First-principles data

mBEEF predicts that rhombohedral Zn₃MgSe₃Te [R3m, No. 160] has a harmonic mean of the directional hole effective masses of 0.322 mₑ. DFT (r2SCAN) predicts that monoclinic BiTl₂Ag₃O₆ [C2/m, No. 12] has a harmonic mean of the directional hole effective masses of 2.350 mₑ and a maximum zone-centre vibrational frequency of the computational cell of 537.8 1/cm. BEEF-vdW predicts that monoclinic Hg₂Cu₄SiGeS₈ [Pm, No. 6] has a harmonic mean of the directional hole effective masses of 0.397 mₑ. DFT (r2SCAN) gives rhombohedral Al₃Ga₃InSb₇ [R3m, No. 160] (remark: doubtful: the gap is so narrow that the bands may be inverted) a harmonic mean of the directional hole effective masses of 0.120 mₑ. DFT (r2SCAN) gives trigonal SrBaLi₂As₂ [P3̄m1, No. 164] a harmonic mean of the directional hole effective masses of 0.293 mₑ. TASK predicts that tetragonal In₂MgGeN₄ [I4̄2m, No. 121] has a harmonic mean of the directional hole effective masses of 0.420 mₑ. DFT-LDA gives tetragonal AgBS₂ [I4̄2d, No. 122] a harmonic mean of the directional hole effective masses of 0.768 mₑ. PBEsol+D3 gives tetragonal AlCuBe₂S₄ [I4̄2m, No. 121] (remark: doubtful) a harmonic mean of the directional hole effective masses of 1.107 mₑ.